## SeSnTi(11-20) surface (P3m1, No. 156), 6.7 Å thick film
PBEsol results
mean distance to the nearest neighbour: 2.559 Å
distance between the film's outermost nuclei: 6.244 Å
shortest distance between two atoms: 2.460 Å

## YO (Fm-3m), (001) surface, 7.2 Å film
PBE results
mean distance to the nearest neighbour: 2.384 Å
distance between the film's outermost nuclei: 4.920 Å
shortest distance between two atoms: 2.356 Å

## NSc, (001) film, ca. 14 Å thick, outermost scandium exchanged for aluminum
PBE results
mean distance to the nearest neighbour: 2.128 Å
height between the outermost atoms: 11.08 Å
distance from a replaced site to the nearest atom of the rest of the film: 1.995 Å

## Ta2NbP3 (Amm2), (010) surface, 4.9 Å film
PBEsol results
remark: doubtful: the cell's symmetry or starting geometry may have kept it from a lower structure
mean distance to the nearest neighbour: 2.491 Å
distance between the film's outermost nuclei: 3.915 Å
shortest distance between two atoms: 2.421 Å